| compound | system | functional | remark | bond strength (BDE, 0 K) [eV] |
|---|---|---|---|---|
| dissociation of NO<sub>2</sub> into NO and O in the gas phase | - | CCSD(T)//ωB97X-D3(BJ) | not checked against measurements | 3.01 |
| gas-phase dissociation ZrCpCl2 → ZrCl2 + Cp | - | r2SCAN-D4//ωB97X-D3(BJ) | not checked against measurements | 4.58 |
| the gas-phase dissociation SiF3Cl → SiF3 + Cl | - | PBE0-D3(BJ)//ωB97X-D3(BJ) | not checked against measurements | 4.91 |
| dissociation of SbFCl into SbF and Cl in the gas phase | - | CCSD(T)//ωB97X-D3(BJ) | not checked against measurements | 3.26 |
| dissociation of PH(NH<sub>2</sub>) into P(NH<sub>2</sub>) and H in the gas phase | - | CCSD(T)//ωB97X-D3(BJ) | not checked against measurements; a structure keeps a stray imaginary mode; a ground state's spin is unsure | 3.22 |
| the gas-phase dissociation AlH(CF3) → Al(CF3) + H | - | ωB97M-V//ωB97X-D3(BJ) | not checked against measurements | 1.71 |
| gas-phase dissociation LaCl2(OiPr) → LaCl(OiPr) + Cl | - | r2SCAN-D4//ωB97X-D3(BJ) | not checked against measurements | 5.24 |
| gas-phase dissociation Hdmap → (CH3)2NCH2C(CH3)OH + H | parent molecule: 1-dimethylamino-2-propanol | CCSD(T)//ωB97X-D3(BJ) | not checked against measurements | 3.92 |
| dissociation of NH<sub>2</sub>Br into NH<sub>2</sub> and Br in the gas phase | - | B2GP-PLYP-D3(BJ)//ωB97X-D3(BJ) | not checked against measurements | 2.03 |
| reaction (SiH<sub>3</sub>)<sub>2</sub>O(g) → SiH<sub>3</sub>(g) + SiH<sub>3</sub>O(g) | - | ωB97M-V//ωB97X-D3(BJ) | not checked against measurements | 5.48 |
| reaction SiH<sub>3</sub>OO(g) → O<sub>2</sub>(g) + SiH<sub>3</sub>(g) | parent molecule: silylperoxyl radical | PBE0-D3(BJ)//ωB97X-D3(BJ) | not checked against measurements | 1.86 |
| gas-phase dissociation MoO2(acac)2 → MoO2(acac) + acac | acac: acetylacetonato | r2SCAN-D4//ωB97X-D3(BJ) | not checked against measurements | 3.33 |
| gas-phase dissociation (CH2SiCl2)2 → C2H3Cl4Si2 (SMILES Cl[Si]1(Cl)[CH][Si](Cl)(Cl)C1) + H | parent molecule: 1,1,3,3-tetrachloro-1,3-disilacyclobutane | CCSD(T)//ωB97X-D3(BJ) | not checked against measurements | 4.23 |
| the gas-phase dissociation ZnMe(OtBu) → ZnMe + OtBu | - | r2SCAN-D4//ωB97X-D3(BJ) | not checked against measurements | 3.68 |
| reaction C<sub>3</sub>F<sub>6</sub>(g) → C<sub>2</sub>F<sub>3</sub>(g) + CF<sub>3</sub>(g) | parent molecule: hexafluoropropene | ωB97M-V//ωB97X-D3(BJ) | not checked against measurements | 4.78 |
| the gas-phase dissociation AlH(OMe) → AlH + OCH3 | - | CCSD(T)//ωB97X-D3(BJ) | not checked against measurements | 3.45 |